According to r2SCAN+U, Bi₄Ni₂O₉ (P2₁/c, No. 14) has an elastic shear modulus of 56 GPa and a Young's modulus (Y) of 147 GPa. According to DFT-PBEsol, Sr₃Ca₂ZrIr (P4/nmm, No. 129) has an elastic shear modulus of 10 GPa and a Young's modulus (Y) of 25 GPa. At the r2SCAN+rVV10 level, CuTe₃ (Im3̄m, No. 229) shows an elastic shear modulus of 28 GPa and a Young's modulus (Y) of 74 GPa. At the DFT (r2SCAN) level, Gd₄Ti₃O₁₂ (P1̄, No. 2) shows an elastic shear modulus of 79 GPa and a Young's modulus (Y) of 208 GPa. At the DFT (r2SCAN) level, Gd₅Sc₃O₁₂ (I2₁2₁2₁, No. 24) shows an elastic shear modulus of 64 GPa and a Young's modulus (Y) of 169 GPa. At the DFT (r2SCAN) level, MgTaVCoIr₂Sb₃ (Pna2₁, No. 33) shows an elastic shear modulus of 45 GPa and a Young's modulus (Y) of 121 GPa. At the DFT (r2SCAN) level, RaAu (Cmcm, No. 63) shows an elastic shear modulus of 13 GPa and a Young's modulus (Y) of 34 GPa. According to DFT (r2SCAN), AgAuGeSe₃ (Cc, No. 9) has an elastic shear modulus of 13 GPa and a Young's modulus (Y) of 32 GPa. At the DFT (r2SCAN) level, GaAlGeSiAs₂ (Pmn2₁, No. 31) shows an elastic shear modulus of 51 GPa and a Young's modulus (Y) of 125 GPa. According to DFT (r2SCAN), Sr₂VMoO₆ (P4/mmm, No. 123) has an elastic shear modulus of 103 GPa and a Young's modulus (Y) of 263 GPa. At the r2SCAN+U level, Ti2V3O10 (Pmn21) shows an elastic shear modulus of 102 GPa and a Young's modulus (Y) of 265 GPa. At the DFT (r2SCAN) level, K2MgP (P4/nmm) shows an elastic shear modulus of 8 GPa and a Young's modulus (Y) of 18 GPa. According to r2SCAN+rVV10, WSeS (P3̄m1, No. 164) has an elastic shear modulus of 41 GPa and a Young's modulus (Y) of 99 GPa. At the DFT-PBEsol level, Cr₅C₄N (Amm2, No. 38) shows an elastic shear modulus of 290 GPa and a Young's modulus (Y) of 694 GPa. According to DFT (r2SCAN), LiBaInTe₂ (R3m, No. 160) has an elastic shear modulus of 9 GPa and a Young's modulus (Y) of 23 GPa. At the r2SCAN+rVV10 level, TlAgBi₂SnSe₃S₂ (R3m, No. 160) shows an elastic shear modulus of 19 GPa and a Young's modulus (Y) of 52 GPa. According to r2SCAN+U, Cu₂CdO₄ (P4₂/mmc, No. 131) has an elastic shear modulus of 24 GPa and a Young's modulus (Y) of 67 GPa. According to DFT-PBEsol, B82-Zr₂Al has an elastic shear modulus of 57 GPa and a Young's modulus (Y) of 146 GPa. According to r2SCAN+U, Li3UF6 (P4/nmm) has an elastic shear modulus of 37 GPa and a Young's modulus (Y) of 95 GPa. At the DFT (r2SCAN) level, CoRuP₂ (Pmn2₁, No. 31) shows an elastic shear modulus of 107 GPa and a Young's modulus (Y) of 274 GPa. At the DFT (r2SCAN) level, Hf2TaPt6 (P4/mmm) shows an elastic shear modulus of 108 GPa and a Young's modulus (Y) of 283 GPa. At the r2SCAN+rVV10 level, Zr₃W₃Sb₄Te₁₀ (R3m, No. 160) shows an elastic shear modulus of 65 GPa and a Young's modulus (Y) of 160 GPa. At the DFT (r2SCAN) level, Sc₆Ni₁₈Ge₁₁ (Immm, No. 71) shows an elastic shear modulus of 72 GPa and a Young's modulus (Y) of 187 GPa. At the DFT (LDA) level, NaPt₂Si₂ (I4/mmm, No. 139) shows an elastic shear modulus of 20 GPa and a Young's modulus (Y) of 56 GPa.